DFT results

r2SCAN+U+rVV10 run on VO(OH) (#36) finished: volume = 9.2 Å³/atom